Computed values

α-Al2O3 (space group R-3c), C on O's site next to N on O's site, charge 0, spin 1/2, about C1 symmetry, nucleus: Al with 5 O at 1.85 to 2.06 Å, 2.38 Å from the atom with the most spin by HSE (remark: the isotropic part lacks core polarization) => isotropic ²⁷Al hyperfine coupling a 38.0 MHz, axial ²⁷Al hyperfine coupling b (A∥ = a + 2b) 7.39 MHz